Calculated properties

We ran r²SCAN+rVV10 with HSE06 band edges on Fd-3m Gd2Ti2O7(100) on R-3m KPrO2(10-14) (remark: 4f levels left out) and found that its hole barrier from Gd2Ti2O7 into KPrO2 is -0.470 eV and its electron barrier from KPrO2 into Gd2Ti2O7 is -1.00 eV.
When ZrTe2 (0001) (P-3m1) grown on BaO2 (110) (I4/mmm) is calculated with r²SCAN+rVV10 (remark: this method failed a lab check: work of separation), the work of separation is 0.413 J/m2.
We ran r²SCAN+rVV10 with HSE06 band edges on a vertical WSTe/ZrS2 heterostructure of monolayers (remark: unreliable, as it has next to no gap; this method failed a lab check: barrier for holes) and found that its hole barrier from ZrS2 into WSTe is -1.78 eV.
We ran r²SCAN+rVV10 on TaOsSe4 (2L) (remark: this method failed a lab check: work of separation) and found that its work of separation is 0.354 J/m2.
We ran r²SCAN with HSE06 band edges on Sr3Fe deposited on a-Al2O3 (remark: a learned potential made the glass; doubtful) and found that its EF − Ev at the interface is 4.98 eV.
When a SrZn2P2 (10-11) (P-3m1)/MnF2 (100) (P42/mnm) junction is calculated with r²SCAN+rVV10 with HSE06 band edges, the hole barrier from SrZn2P2 into MnF2 is 2.72 eV and the electron barrier from MnF2 into SrZn2P2 is -0.651 eV.
When an Al5C3N (0001) (P63/mmc)/ZrSiO4 (100) (I41/amd) junction is calculated with r²SCAN+rVV10 with HSE06 band edges, the hole barrier from Al5C3N into ZrSiO4 is 4.20 eV and the electron barrier from ZrSiO4 into Al5C3N is 0.00820 eV.
When a vertical WTe2/Mo0.25W0.75S2 heterostructure of monolayers is calculated with r²SCAN+rVV10 with HSE06 band edges (remark: this method failed a lab check: barrier for holes), the hole barrier from Mo0.25W0.75S2 into WTe2 is -1.19 eV.